DFT results

Ga4AsP3 in P-43m / GW (G₀W₀@r2SCAN) / calculated VBM–CBM gap: 2.09 eV; vs observed: GaP0.75As0.25 (alloy, F-43m): band gap 2.12 eV (300 K, indirect, single-crystal epitaxial film, optical measurement)
C12H11IO4 in P-1 / r2SCAN+rVV10 / calculated VBM–CBM gap: 2.60 eV
NH4CuCl3 in P-4m2 / HSE06 / calculated VBM–CBM gap: 0.00 eV
Ba4SnSbO in Cmcm, orthorhombic / HSE06 / calculated VBM–CBM gap: 0.00 eV
LaYbO3 in Pnma / HSE06 / calculated VBM–CBM gap: 4.99 eV
Cs6SF4 in Cmcm, orthorhombic / r2SCAN+rVV10 / calculated VBM–CBM gap: 2.58 eV
Ba4BiS2 in Cmcm, orthorhombic / HSE06 / calculated VBM–CBM gap: 0.06 eV
Ti3TeSe6 in P-3m1, trigonal / HSE06 / calculated VBM–CBM gap: 0.00 eV
arsenopyrite-type FeAsSe / GW (G₀W₀@r2SCAN) / calculated VBM–CBM gap: 0.71 eV; vs observed: band gap 0.6 eV (arsenopyrite type, ceramic, thermal gap, from data at 600-900 K, resistivity versus temperature)
LiNiInF6 in P42nm, tetragonal / HSE06 / calculated VBM–CBM gap: 5.63 eV
HfZr2Sb3 in Cmcm / r2SCAN / calculated VBM–CBM gap: 0.00 eV
C13H9BrF3N in P21/m / HSE06 / calculated VBM–CBM gap: 3.67 eV
Fr2GeOS2 in C2/m / r2SCAN+rVV10 / calculated VBM–CBM gap: 3.02 eV
GaC4N2H4Cl3 in C2/c / HSE06 / calculated VBM–CBM gap: 4.51 eV
LiMnUS4 in Imma, orthorhombic / HSE06 / calculated VBM–CBM gap: 1.03 eV
RbLiThTe3 in Cmcm / HSE06 / calculated VBM–CBM gap: 2.24 eV
Sr3Ga3Ge2NbO14 in P321, trigonal / GW (G₀W₀@r2SCAN) / calculated VBM–CBM gap: 5.88 eV
PaI4 in C2/c, monoclinic / r2SCAN+rVV10 / calculated VBM–CBM gap: 0.93 eV
C12H10ClF3O3 in P-1, triclinic / HSE06 / calculated VBM–CBM gap: 3.85 eV
IrCuSn4 in I41/amd / r2SCAN / calculated VBM–CBM gap: 0.00 eV
PdVO4 in I41md / HSE06 / calculated VBM–CBM gap: 1.56 eV
Mo2PdPt3 in Pmm2, orthorhombic / r2SCAN / calculated VBM–CBM gap: 0.00 eV
Ag5Br5Cl2 in P-1, triclinic / HSE06 / calculated VBM–CBM gap: 0.00 eV
InAl2N3 in Cmc21 / r2SCAN / calculated VBM–CBM gap: 2.75 eV
Sr8AuAs5 in I-4 / HSE06 / calculated VBM–CBM gap: 1.46 eV
BiCuZrS4 in Imma, orthorhombic / HSE06 / calculated VBM–CBM gap: 0.92 eV
V2O2BrCl in Pmm2 / HSE06 / calculated VBM–CBM gap: 2.78 eV
CsGaUO2(PO4)2 in P-1 / HSE06 / calculated VBM–CBM gap: 4.61 eV
CuMg2V2O8 in P21/c, monoclinic / HSE06 / calculated VBM–CBM gap: 3.38 eV
RaTa2V2O11 in R-3m, rhombohedral / HSE06 / calculated VBM–CBM gap: 4.10 eV
AgGaP2O7 in P21/c, monoclinic / HSE06 / calculated VBM–CBM gap: 4.94 eV
Sr3Cu2As4 in C2/m, monoclinic / HSE06 / calculated VBM–CBM gap: 0.00 eV